Computed values

With r2SCAN+rVV10, we obtain for P63/mmc Zr(0001) on R-3c AlF3(11-20), fit 3 a shortest nearest-neighbour distance across the interface of 2.09 angstrom and an interface dipole Δ of -2.01 eV.

With r2SCAN+rVV10, we obtain for tetragonal Bi₂OS₂(001) with a fcc gold(100) overlayer a shortest nearest-neighbour distance across the interface of 2.59 angstrom and an interface dipole Δ of 1.02 eV.